Calculated properties

[DFT (PBEsol)] NbRh2Zn (I4/mmm): elastic stiffness coefficient c13 = 206.2 GPa, elastic stiffness coefficient c33 = 310.7 GPa, elastic stiffness coefficient c44 = 106.9 GPa, orientationally averaged unscreened plasma frequency = 4.928 eV, bare in-plane plasma frequency ωp,ab = 3.199 eV, Drude ħω_p (c-axis component) = 7.239 eV
[HSE06 hybrid DFT] ordered Sc0.2In0.8N (I-4m2): ΔEf = -0.28 eV atom⁻¹
[r2SCAN+D4] CuNaC2 (P4/mmm), +1% uniaxial deformation along [100], cell otherwise fixed (remark: doubtful): εs = 6.5
[HISS] W2AuPd3 (Pmm2): calculated bandgap = 0.00 eV
[HISS+SOC] Ca3MgPAsI2 (Pm): calculated bandgap = 2.33 eV
[HSE06+D3] C2BiSbO6 (R3m): maximum zone-centre phonon frequency ω_max of the modelled cell = 1551 cm^-1
[MACE-MPA-0 (machine-learned potential)] ordered Ga0.8Al0.2Sb0.8As0.2 (I-4m2): B0 = 51 GPa
[HSE06 hybrid DFT] CdCs2O2 (I4/mmm): calculated smallest valence-to-conduction band gap at the same k-point = 3.064 eV
[DFT (PBEsol)] Al2GaTi (I4/mmm), at the lattice parameters of ZrGaAl2: calculated bandgap = 0.00 eV
[r2SCAN meta-GGA] AuNa5O2Te (P4/mmm): ΔEf = -1.22 eV atom⁻¹
[HSE06 hybrid DFT] SnCd3Se4 (I-42m), uniaxial strain ∥ [100]: -2%: calculated bandgap = 1.58 eV
[PET-MAD-S 1.6 (machine-learned potential)] CaRbH2F (P4/mmm): wavenumber of the lowest-lying optical phonon at the Brillouin zone centre (negative if imaginary) = 72.50 cm^-1
[AM05] n = 3 Ruddlesden–Popper Ti3Sr4O10, (001) in-plane biaxial strain of -0.5%: strain energy per atom = 0.747 meV per atom, mean in-plane stress (negative in compression) = -1.646 GPa
[r2SCAN meta-GGA] NiIr (P4/mmm), at the lattice parameters of IrRh: DOS within ~0.2 eV of EF = 1.240 states/eV per atom, mean carrier speed at the Fermi energy = 3.678 10⁵ m/s, spin polarization ratio near the Fermi energy = -26.83 %, highest spin magnetic moment among all atomic sites = 0.993 μB, orientationally averaged unscreened plasma frequency = 6.934 eV, bare in-plane plasma frequency ωp,ab = 7.360 eV
[TM] MoWTaSi6 (Fmm2): V/N = 13.6 Å3/atom
[SevenNet-l3i5 (machine-learned potential)] SnCo3Fe2 (P-3m1): V/N = 12.8 Å3/atom
[DFT (PBEsol)] chalcopyrite AlAgTe2, +1.6% uniaxial deformation along [110], cell otherwise fixed: strain energy per atom = 1.835 meV per atom, uniaxial stress σ (positive in tension) = 1.217 GPa
[DFT-LDA] PbMgSSe (P4/mmm): wavenumber of the lowest-lying optical phonon at the Brillouin zone centre (negative if imaginary) = -115.4 cm^-1
[Hartree-Fock] ZnCaBaSb2 (Cmc21): calculated bandgap = 5.24 eV
[r2SCAN meta-GGA] HfTiS6 (Pm) (remark: doubtful: it includes the strain energy of another functional's geometry): ΔEf = -1.27 eV atom⁻¹
[HSE06 hybrid DFT] GeSi5C6 (P3m1), at the lattice parameters of SnSi5C6: calculated bandgap = 2.61 eV
[PET-OMAD-S (machine-learned potential)] K2Mg2SbP (P4mm), 1 + 1 superlattice: B0 = 25 GPa
[HSE06 hybrid DFT] ordered AgAlTe0.5S1.5 (C2): calculated smallest valence-to-conduction band gap at the same k-point = 2.637 eV
[HSEsol] CuNO3 (R-3c): calculated bandgap = 1.91 eV